Computed values

In3PAs2 in Imm2 (-1.6% isotropic strain within the (001) plane) was studied in r2SCAN, where its longest P–neighbour distance in the first coordination sphere equals 2.563 angstrom and its lattice strain Δd/d0 of the (001) planes equals 1.721 %.